## uncovered (110) face of molybdenum, surface Mo atom (bonded to 10 Mo, and to O of the adsorbate; 0.2 Å above the adsorbate-free surface's top heavy atom; one of 2 alike) beside intact adsorbed Ti(OMe)4, adsorbed at a surface density of 0.89 × 10¹⁴ per cm²
r2SCAN+rVV10 results
minimum bond distance r_min(Mo–Mo): 2.74 Å
longest Mo–Mo bond length: 3.19 Å
distance from surface Mo to the bonded O atom of the adsorbate: 2.14 Å